Formula & System & Theory & Remark & Result \\
\hline
unsupported 8-cation-layer HfO₂ (011) slab cleaved from the monoclinic P21/c phase & at -3% biaxial strain, bare & r²SCAN+rVV10 & not checked against measurements; the k-mesh can miss a band edge & bulk-referenced electron affinity (average of the two surfaces) 2.84 eV \\
freestanding (011)-oriented Hf₀.₅Zr₀.₅O₂ thin film 8 cation layers thick, cut from the ferroelectric orthorhombic Pca2_1 phase & polar axis c, Hf and Zr in alternate planes, with 1 × (3 O replaced by 2 N) on each face per 37 Å² cell & HSE06 on r²SCAN+rVV10 geometries & not checked against measurements; the k-mesh can miss a band edge & electron affinity from the bulk CBM at the positive polar surface 1.38 eV; electron affinity E_vac − EC (bulk EC, surface with negative bound polarization charge) 2.01 eV \\
unsupported 3-cation-layer ZrO₂ (111) slab cleaved from the monoclinic P21/c phase & with 4 H2O taken up on each face per 49 Å² cell & r²SCAN+rVV10 & not checked against measurements; sensitive to the arrangement of H; the k-mesh can miss a band edge & bulk-referenced electron affinity (average of the two surfaces) 2.22 eV \\